We ran r2SCAN on Sc4As2PSe (P4/mmm) and found that its compression modulus is 95 GPa.
When Ti5CuAl4 (P4/mmm) is calculated with r2SCAN, the compression modulus is 124 GPa.